{"compound": "α-cristobalite SiO2(101) with 4.9 single silanols per nm²", "system": "band of the Hf-O stretch of OH bonded to Hf (mixed with the bend of OH bonded to Hf; the 2nd highest in wavenumber of 3 such; one mode per cell) at the reacting site before the step Hf-O-H* + InMe3 → Hf-O-InMe2* + CH4 (earlier: HfCl4 binds at O-H and loses Cl as HCl, then H2O replaces the grafted group's Cl with OH, releasing HCl (three times)), 1.6 nm² cell", "method": "r2SCAN+rVV10", "mean length of the stretching bonds [Å]": 1.987, "Cartesian force constant between the bond's two atoms (along the bond) [eV/Å²]": 17.2}